DFT results

amorphous InGaZnO₄ generated with a cooling rate of 3 K/ps, O atom (bonded to 3 Ga; 3.96 Å from the defect) at interstitial H (charge -1; as a hydroxyl; nearest metals Ga at 2.6 Å, Ga at 2.6 Å, Zn at 3.1 Å, Zn at 3.1 Å and Zn at 3.2 Å) / HSE06 on r2SCAN geometries (remark: such values missed their lab check; a learned potential made the glass; metals trap two of the electrons, and in HSE06 such forms are almost never as stable as charge +1; includes a lasting rearrangement of the glass) / ¹⁷O NMR quadrupolar coupling parameter C_Q: 6.47 MHz